First-principles data

Formula; Symmetry; Case; Functional; Remark; Result
BaAu2VSe4; I222; spins alternating (110) planes; HSE06; doubtful: it includes the strain energy of another functional's geometry; total energy referenced to the ferromagnetically initialised calculation -2.88 meV per V atom
Sc2HfZr2Co2; P1; +1% uniaxial strain along [100]; r2SCAN; -; "total energy per atom referenced to zero strain 0.665 meV atom⁻¹; applied uniaxial stress (σ > 0 for tension) 0.951 GPa"